[GGA-PBEsol] monoclinic (P21/c) ZrO2 with Y on 3.12% of the cation sites, Ga on 3.12% of the cation sites and compensating vacancies on 1.56% of the O sites, stress-free, one quasi-random Zr30YGaO63 cell (remark: not checked against measurements): mean electronic dielectric constant = 5.21
[GGA-PBEsol] tetragonal (P42/nmc) HfO2 with Pb on 6.25% of the cation sites and compensating vacancies on 3.12% of the O sites, stress-free, one quasi-random Hf30Pb2O62 cell (remark: not checked against measurements; the tetragonal cell is distorted, and is tetragonal only on average): mean electronic dielectric constant = 5.23
[GGA-PBEsol] P42/nmc Hf0.5Zr0.5O2 containing 3.12 cation% La, 3.12 cation% Ga and compensating vacancies on 1.56% of O sites, fully relaxed, single Hf15Zr15LaGaO63 SQS (remark: not checked against measurements; the tetragonal cell is distorted, and is tetragonal only on average; the cell is held, and may deform if free): mean electronic dielectric constant = 5.30
[r2SCAN+rVV10] tetragonal (P42/nmc) Hf0.5Zr0.5O2 with Ti on 6.25% of the cation sites, clamped to the polar phase's (001) plane at -1% biaxial strain, in its own lowest orientation, one quasi-random Hf15Zr15Ti2O64 cell (remark: not checked against measurements): mean electronic dielectric constant = 5.00
[r²SCAN] tetragonal (P42/nmc) Hf0.25Zr0.75O2 with Ba on 6.25% of the cation sites and compensating vacancies on 3.12% of the O sites, stress-free, one quasi-random Zr23Hf7Ba2O62 cell (remark: not checked against measurements; the tetragonal cell is distorted, and is tetragonal only on average): mean electronic dielectric constant = 4.91
[GGA-PBEsol] polar o-HfO2 with 18.8% of the cations replaced by Sb and 4.69% of the O sites left vacant as compensation, fully relaxed, single Hf26Sb6O61 SQS (remark: not checked against measurements): mean electronic dielectric constant = 5.50
[r²SCAN] cation-anion co-doped m-HfO2 (P21/c), Ta on 3.12% of cation sites, N on 1.56% of anion sites, fully relaxed, single Hf31TaO63N SQS (remark: not checked against measurements): mean electronic dielectric constant = 4.63
[HSE] cation-anion co-doped m-Hf0.5Zr0.5O2 (P21/c), Al on 12.5% of cation sites, F on 6.25% of anion sites, fully relaxed, single Hf14Zr14Al4O60F4 SQS (remark: not checked against measurements): mean electronic dielectric constant = 4.14
[GGA-PBEsol] polar orthorhombic (Pca21) ZrO2 with La on 3.12% of the cation sites, Y on 3.12% of the cation sites and compensating vacancies on 1.56% of the O sites, stress-free, one quasi-random Zr30LaYO63 cell (remark: not checked against measurements): mean electronic dielectric constant = 5.45
[r2SCAN+rVV10] monoclinic P21/c ZrO2 co-doped with Mg (3.12%) and W (3.12%) on the cation sublattice, fully relaxed, single Zr30MgWO64 SQS (remark: not checked against measurements): mean electronic dielectric constant = 4.92
[LDA] polar orthorhombic (Pca21) Hf0.5Zr0.5O2 with Ba on 3.12% of the cation sites and compensating vacancies on 1.56% of the O sites, stress-free, one quasi-random Zr16Hf15BaO63 cell (remark: not checked against measurements): mean electronic dielectric constant = 5.31
[r2SCAN+rVV10] t-Hf0.5Zr0.5O2:Sr (P42/nmc) with 3.12% Sr on the cation sublattice and 1.56% charge-compensating V_O on the O sublattice, on a (001) polar-phase template at +1% epitaxial strain, in its own energetically favored orientation, one Zr16Hf15SrO63 quasirandom configuration (remark: not checked against measurements; the tetragonal cell is distorted, and is tetragonal only on average): mean electronic dielectric constant = 4.77
[HSE] t-HfO2:B (P42/nmc) with 6.25% B on the cation sublattice and 1.56% charge-compensating V_O on the O sublattice, fully relaxed, single Hf30B2O63 SQS (remark: not checked against measurements; the tetragonal cell is distorted, and is tetragonal only on average): mean electronic dielectric constant = 4.29
[LDA] Si-doped polar orthorhombic HfO2 (Pca2₁) with Si on 3.12% of cation sites, fully relaxed, single Hf31SiO64 SQS (remark: not checked against measurements): mean electronic dielectric constant = 5.12
[r²SCAN] monoclinic P21/c HfO2 co-doped with La (12.5%) and W (6.25%) on the cation sublattice, fully relaxed, single Hf26La4W2O64 SQS (remark: not checked against measurements; the monoclinic phase is strongly distorted): mean electronic dielectric constant = 4.60
[HSE] polar orthorhombic (Pca21) HfO2 with Y on 12.5% of the cation sites, Ce on 6.25% of the cation sites and compensating vacancies on 3.12% of the O sites, stress-free, one quasi-random Hf26Y4Ce2O62 cell (remark: not checked against measurements; the polar phase is strongly distorted): mean electronic dielectric constant = 4.38
[GGA-PBEsol] t-phase HfO2 (space group P42/nmc) with 6.25 cation% Ce, on a (111) polar-phase template at +1% epitaxial strain, in its own energetically favored orientation, one Hf30Ce2O64 quasirandom configuration (remark: not checked against measurements; the tetragonal cell is distorted, and is tetragonal only on average): mean electronic dielectric constant = 5.29
[r2SCAN+rVV10] La+Ta co-substituted HfO2 with the tetragonal P42/nmc structure (cation-site fractions: 6.25% La, 6.25% Ta), fully relaxed, single Hf28La2Ta2O64 SQS (remark: not checked against measurements; the tetragonal cell is distorted, and is tetragonal only on average): mean electronic dielectric constant = 4.78
[r2SCAN+rVV10] tetragonal (P42/nmc) ZrO2 with Sn on 37.5% of the cation sites, stress-free, one quasi-random Zr20Sn12O64 cell (remark: not checked against measurements): mean electronic dielectric constant = 4.78
[r2SCAN+rVV10] monoclinic P21/c HfO2 co-doped with Ga (12.5%) and Ta (12.5%) on the cation sublattice, fully relaxed, single Hf24Ga4Ta4O64 SQS (remark: not checked against measurements): mean electronic dielectric constant = 4.67
[HSE] t-phase Hf0.5Zr0.5O2 (space group P42/nmc) with 9.38 cation% Ce, fully relaxed, single Zr15Hf14Ce3O64 SQS (remark: not checked against measurements): mean electronic dielectric constant = 4.71
[r2SCAN+rVV10] tetragonal (P42/nmc) ZrO2 with Sn on 3.12% of the cation sites and uncompensated vacancies on 3.12% of the O sites, stress-free, one quasi-random Zr31SnO62 cell (remark: not checked against measurements): mean electronic dielectric constant = 5.43
[HSE] t-Hf0.5Zr0.5O2 (space group P42/nmc) with 12.5% V on the cation sublattice and 3.12% compensating cation vacancies per cation site, fully relaxed, single Zr14Hf13V4O64 SQS (remark: not checked against measurements; the tetragonal cell is distorted, and is tetragonal only on average): mean electronic dielectric constant = 4.64
[r2SCAN+rVV10] tetragonal (P42/nmc) ZrO2 with Be on 3.12% of the cation sites and compensating vacancies on 1.56% of the O sites, stress-free, one quasi-random Zr31BeO63 cell (remark: not checked against measurements; the cell is held, and may deform if free): mean electronic dielectric constant = 5.01